DFT results

HF + SiF3(CH2SiH3) reaction yielding SiH3(CH3) + SiF4 in water, 1 M in pure H2O, no dissociation, no explicit solvent waters by LC-ωPBE-D3(BJ)/SMD//B3LYP-D4 (remark: checked against only a few measurements; the continuum hydrates HF too weakly) → reaction free energy at 25 °C -84.6 kJ/mol
the aqueous reaction Si(CH3)3(OSiH3) + NH3 → Si(CH3)3(NH2) + SiH3(OH), undissociated molecules at 1 mol/L in pure water, no explicit solvent by DLPNO-CCSD(T)/CBS//B3LYP-D4 plus ωB97M-V/SMD solvation (remark: checked against only a few measurements) → reaction free energy at 25 °C 60.6 kJ/mol
HF + Ge(SiH3)2(OSiH3)2 reaction yielding GeF(SiH3)(OSiH3)2 + SiH4 in water, 1 M in pure H2O, no dissociation, no explicit solvent waters by ωB97M-V/SMD//B3LYP-D4 (remark: checked against only a few measurements; the continuum hydrates HF too weakly) → reaction free energy at 25 °C -68.5 kJ/mol, change in electronic energy on reaction -58.6 kJ/mol
HF + Si(OH)3(NH2) reaction yielding NH3 + SiF(OH)3 in water, 1 M in pure H2O, no dissociation, no explicit solvent waters by DLPNO-CCSD(T)/CBS//B3LYP-D4 plus ωB97M-V/SMD solvation (remark: checked against only a few measurements; the continuum hydrates HF too weakly) → reaction free energy at 25 °C -80.0 kJ/mol